Calculated properties

Compound, Space group, Case, Theory, Remark, Substitution energy E_sub [eV]
rhombohedral SnB2TiO6, R-3, "Bi_Ti, 1 out of 4", DFT (r2SCAN), "doubtful: the cells may differ in a second way, such as a distortion that only some of them made, so their differences needn't come from the stated change", 6.44
orthorhombic Mg-Sc compound Mg5Sc3, Cmmm, "Zr_Sc (14-fold site), 1 out of 12", TPSS, doubtful: it includes the strain energy of another functional's geometry, 0.35